{"compound": "configuration 929182 of 1 P and 2 H added to Si(001) lacking 2 host Si", "method": "PBEsol", "energy relative to the starting structure [eV]": -0.16}